We ran r2SCAN on a Si dangling bond (backed by two Si and one O) near the interface of SiO2 on Si0.75Ge0.25(001) strained to Si (0.7 Å into the Si0.75Ge0.25 from interface 2, total charge +1, reaction: Si-H → H in one of that atom's back bonds) (remark: one path at one site in one model; the end is hardly a minimum; the same calculation in HSE06 missed its lab check) and found that its E_FS relative to neutral passivated site + hole at Si0.75Ge0.25 VBM is 2.06 eV.